gas-phase dissociative ionization e⁻ + AlCl2(NMe3) → AlCl(NMe3) + Cl⁺ + 2 e⁻ / PBE0-D3(BJ)//ωB97X-D3(BJ) (remark: not checked against measurements) / thermodynamic energy threshold E_thr at 0 K: 16.83 eV
the gas-phase dissociative electron attachment e⁻ + RhCp(CO)(PMe3) → RhCp(CO)⁻ + PMe3 / PBE0-D3(BJ)//ωB97X-D3(BJ) (remark: not checked against measurements) / thermodynamic energy threshold E_thr at 0 K: 1.14 eV
dissociative ionization of gaseous Ni(CO)2 to Ni(CO)⁺ + CO + 2e⁻ by electron impact / r²SCAN-D4//ωB97X-D3(BJ) (remark: not checked against measurements) / thermodynamic energy threshold E_thr at 0 K: 10.33 eV
gas-phase DEA reaction CHClBr2 + e⁻ → CClBr2 + H⁻ / CCSD(T)//ωB97X-D3(BJ) (remark: not checked against measurements) / thermodynamic energy threshold E_thr at 0 K: 3.25 eV
Bi(SH)(g) + e⁻ → Bi(g) + SH⁻(g) / CCSD(T)//ωB97X-D3(BJ) (remark: not checked against measurements) / thermodynamic energy threshold E_thr at 0 K: -0.13 eV
gas-phase ion-pair dissociation e⁻ + TiCl2(OH) → TiCl(OH)⁺ + Cl⁻ + e⁻ / CCSD(T)//ωB97X-D3(BJ) (remark: not checked against measurements) / thermodynamic energy threshold E_thr at 0 K: 8.72 eV
the gas-phase ion-pair formation e⁻ + BMe2(NHMe) → BMe(NHMe)⁺ + CH3⁻ + e⁻ / CCSD(T)//ωB97X-D3(BJ) (remark: not checked against measurements) / thermodynamic energy threshold E_thr at 0 K: 10.24 eV
gas-phase DEA reaction RhOF + e⁻ → RhO + F⁻ / B2GP-PLYP-D3(BJ)//ωB97X-D3(BJ) (remark: not checked against measurements) / thermodynamic energy threshold E_thr at 0 K: 0.62 eV
formation of the loosely bound complex B(AsH3)⁻ and a free Cl atom by DEA to BCl(AsH3) in the gas phase / ωB97M-V//ωB97X-D3(BJ) (remark: not checked against measurements; the neutral has a lower form) / thermodynamic energy threshold E_thr at 0 K: 4.33 eV
gas-phase dissociative electron attachment e⁻ + CuH(acac) → CuH⁻ + acac, acac: acetylacetonato / B2GP-PLYP-D3(BJ)//ωB97X-D3(BJ) (remark: not checked against measurements) / thermodynamic energy threshold E_thr at 0 K: 1.76 eV
gas-phase electron-impact dissociative ionization e + SiHCl → SiCl⁺ + H + 2e / ωB97M-V//ωB97X-D3(BJ) (remark: not checked against measurements) / thermodynamic energy threshold E_thr at 0 K: 10.26 eV
the gas-phase dissociative electron attachment e⁻ + BCl(NEtMe) → B(NEtMe) + Cl⁻ / ωB97M-V//ωB97X-D3(BJ) (remark: not checked against measurements) / thermodynamic energy threshold E_thr at 0 K: 0.06 eV
gas-phase dissociative electron attachment e⁻ + ReMe3 → ReMe2 + CH3⁻ / CCSD(T)//ωB97X-D3(BJ) (remark: not checked against measurements) / thermodynamic energy threshold E_thr at 0 K: 2.49 eV
the gas-phase dissociative ionization e⁻ + BCl2(NHMe) → BCl2 + NHMe⁺ (rearranged) + 2 e⁻ / B2GP-PLYP-D3(BJ)//ωB97X-D3(BJ) (remark: not checked against measurements) / thermodynamic energy threshold E_thr at 0 K: 11.52 eV
gas-phase electron-impact dissociative ionization e + RhOBr → RhO⁺ + Br + 2e / PBE0-D3(BJ)//ωB97X-D3(BJ) (remark: not checked against measurements) / thermodynamic energy threshold E_thr at 0 K: 11.55 eV
the gas-phase dissociative ionization e⁻ + V(O)H2 → V(O)H + H⁺ + 2 e⁻ / B2GP-PLYP-D3(BJ)//ωB97X-D3(BJ) (remark: not checked against measurements) / thermodynamic energy threshold E_thr at 0 K: 16.08 eV
gas-phase dissociative ionization e⁻ + LaCl3(OMe2) → LaCl2(OMe2)⁺ + Cl + 2 e⁻ / B2GP-PLYP-D3(BJ)//ωB97X-D3(BJ) (remark: not checked against measurements) / thermodynamic energy threshold E_thr at 0 K: 10.63 eV
gas-phase reaction e + AlCl(OSiH3) → AlCl + SiH3O⁺ + 2e with rearrangement of the cation / ωB97M-V//ωB97X-D3(BJ) (remark: not checked against measurements) / thermodynamic energy threshold E_thr at 0 K: 9.60 eV
gas-phase dissociative ionization e⁻ + tBuSH → StBu⁺ (rearranged) + H + 2 e⁻, parent molecule: tert-butanethiol / CCSD(T)//ωB97X-D3(BJ) (remark: not checked against measurements) / thermodynamic energy threshold E_thr at 0 K: 10.18 eV
gas-phase dissociative electron attachment e⁻ + AlMe2(tBu) → AlMe(tBu) + CH3⁻ / CCSD(T)//ωB97X-D3(BJ) (remark: not checked against measurements) / thermodynamic energy threshold E_thr at 0 K: 3.45 eV
gas-phase ion-pair dissociation e⁻ + NiI(NH2) → Ni(NH2)⁺ + I⁻ + e⁻ / CCSD(T)//ωB97X-D3(BJ) (remark: not checked against measurements) / thermodynamic energy threshold E_thr at 0 K: 7.63 eV
gas-phase DEA reaction GaH2(AsH3) + e⁻ → GaH(AsH3) + H⁻ / CCSD(T)//ωB97X-D3(BJ) (remark: not checked against measurements) / thermodynamic energy threshold E_thr at 0 K: 1.11 eV
gas-phase dissociative electron attachment e⁻ + SnEtCl2 → SnCl2 + C2H5⁻ / CCSD(T)//ωB97X-D3(BJ) (remark: not checked against measurements) / thermodynamic energy threshold E_thr at 0 K: 1.08 eV
gas-phase dissociative electron attachment e⁻ + HfCl3(StBu) → HfCl3 + StBu⁻ / r²SCAN-D4//ωB97X-D3(BJ) (remark: not checked against measurements) / thermodynamic energy threshold E_thr at 0 K: 1.94 eV
gas-phase ion-pair dissociation e⁻ + SbH2Br → SbHBr⁺ + H⁻ + e⁻ / r²SCAN-D4//ωB97X-D3(BJ) (remark: not checked against measurements) / thermodynamic energy threshold E_thr at 0 K: 10.33 eV
gas-phase ion-pair formation e⁻ + Te(OH)(OiPr) → Te(OiPr)⁺ + OH⁻ + e⁻ / B2GP-PLYP-D3(BJ)//ωB97X-D3(BJ) (remark: not checked against measurements) / thermodynamic energy threshold E_thr at 0 K: 9.03 eV
gas-phase dissociative ionization e⁻ + MoCl4(NEt2) → MoCl4 + NEt2⁺ (rearranged) + 2 e⁻ / ωB97M-V//ωB97X-D3(BJ) (remark: not checked against measurements) / thermodynamic energy threshold E_thr at 0 K: 6.84 eV
gas-phase dissociative ionization e⁻ + Hf(CH2Ph)Cl3 → HfCl3 + CH2Ph⁺ + 2 e⁻ / B2GP-PLYP-D3(BJ)//ωB97X-D3(BJ) (remark: not checked against measurements) / thermodynamic energy threshold E_thr at 0 K: 10.27 eV
the gas-phase dissociative electron attachment e⁻ + Ir(C2H4)(CO) → Ir(CO)⁻ + C2H4 / ωB97M-V//ωB97X-D3(BJ) (remark: not checked against measurements; unsure, as CCSD(T) disagrees; includes a large, rough spin-orbit shift) / thermodynamic energy threshold E_thr at 0 K: 0.78 eV
dissociative electron attachment to gas-phase GeH2Cl yielding GeHCl⁻ + H / r²SCAN-D4//ωB97X-D3(BJ) (remark: not checked against measurements) / thermodynamic energy threshold E_thr at 0 K: 0.61 eV
gas-phase ion-pair formation e⁻ + GeMe3(NHtBu) → GeMe2(NHtBu)⁺ + CH3⁻ + e⁻ / B2GP-PLYP-D3(BJ)//ωB97X-D3(BJ) (remark: not checked against measurements) / thermodynamic energy threshold E_thr at 0 K: 8.91 eV
gas-phase dissociative electron attachment e⁻ + iPr-fmd → (CH3)2CHNCHN + iPr⁻, parent molecule: the neutral radical of the N,N'-diisopropylformamidinato ligand / B2GP-PLYP-D3(BJ)//ωB97X-D3(BJ) (remark: not checked against measurements) / thermodynamic energy threshold E_thr at 0 K: 3.54 eV